crystal	space group	case	method	remark	result
Ag₃In₃GaSb	Pm	-	DFT (PBE)	-	density of states within about 0.2 eV of the Fermi level 0.373 states/eV per atom
MgHgHF₃	Cmcm	-	DFT (PBE)	doubtful: it includes the strain energy of another functional's geometry	energy of formation -1.86 eV/atom
NiCuAl₂	P4/mmm	(001) biaxial strain, ε_∥ = +3.6%, ε_⊥ = 0	DFT (PBEsol)	-	calculated band gap 0.00 eV
HfO2	P42/nmc	-	DFT (PBE)	-	elastic constant C11 351.0 GPa; elastic constant C12 230.8 GPa; elastic constant C13 58.14 GPa; elastic constant C33 280.3 GPa; elastic constant C44 -8.55 GPa